Calculated properties

Ni₂PTe₂ in P6₃/mmc, Al incorporated on the Ni sublattice (Al_Ni), sublattice concentration 1/12 by vdW-DF2 (remark: doubtful: it includes the strain energy of another functional's geometry) → substitutional energy -0.79 eV
Al5P2AsSb2 in Imm2 by DFT-PBEsol → average electron effective mass 0.34 m_e
calcium palladium antimonide Ca₂Pd₃Sb₂ in C2/m, neutral Pd vacancy (V_Pd) (6-fold site), 28-atom supercell by AM05 → mean density of states in a window of roughly ±0.4 eV centred on EF 0.432 states/eV per atom
RuRh2Ga3 in P4/mmm, neutral Ru-on-Rh antisite, 24-atom cell by hybrid DFT (HSE06) → mean density of states in a window of roughly ±0.4 eV centred on EF 0.218 states/eV per atom
Au-Ag-Sn compound Au₄Ag₄Sn in I4/mmm by DFT-PBEsol → heat of formation -0.07 eV per atom
Ca-Pd-In compound CaPd₄In₂ in P4₂/mnm, (100) surface, 11.7 Å thick film by TASK → mean density of states in a window of roughly ±0.2 eV centred on EF 0.329 states/eV per atom
hafnium osmium arsenide HfOsAs in P6̄2m, (101̄0) surface, 22.5 Å thick film by MS-B86bl (remark: doubtful: it includes the strain energy of another functional's geometry) → surface formation energy 2.13 J/m^2
cubic Laves phase Ir₂Pu, neutral Pu vacancy (V_Pu), 24-atom supercell by DFT-PBEsol → average outward breathing displacement of the defect's nearest neighbours -0.029 Å, displacement d_max of the most displaced host atom 0.225 Å
Ge₃Si₃N₈ in Cc, neutral N vacancy (V_N) (site 6 of 8), 28-atom cell, chemical potentials of the pure elements by DFT (r2SCAN) → energy of formation 4.79 eV
K₂N₂F in C2/m, (010) surface, 7.6 Å thick film by rMS-RPBEl (remark: doubtful: it includes the strain energy of another functional's geometry) → surface formation energy 0.15 J/m^2
ZnAgAu₂Sc₂Mg₂ in P4̄m2 by hybrid DFT (HSE06) → mean density of states in a window of roughly ±0.4 eV centred on EF 0.431 states/eV per atom
calcium iridium aluminum silicide Ca₃IrAl₃Si₂, thin film exposing the (101̄0) face, ~12 Å thick, indexed on the ordered crystal's axes, outermost Ca replaced by Sr by DFT-PBEsol → ⟨dNN⟩ 2.727 Å, vertical distance between the top and bottom atoms 11.46 Å, minimum distance d_min from a substitution site to any atom in the rest of the slab 3.049 Å